Simulation summary

Formula, Symmetry, System, Theory, ΔE relative to the P6̄m2 ordered structure (50% unlike pairs) [meV/atom]
Au-Cd-Sn compound AuCdSn₂, #187, P-6m2 order with 25% unlike pairs, PET-OMAD-S (machine-learned potential), 12.30